First-principles data

We ran LDA on Ca4AlSn3 in C2/c and found that its DOS within ~0.4 eV of EF is 0.286 states/eV per atom.

When a substitutional Pd impurity at the Co site in Fe2CoGe in F-43m (1 in every 8 substituted) is calculated with rVV10, the DOS within ~0.4 eV of EF is 0.633 states/eV per atom, the spin polarization near EF is -9.10 %, the total spin magnetic moment of the cell is 40.59 μB and the maximum local spin moment is 2.618 μB.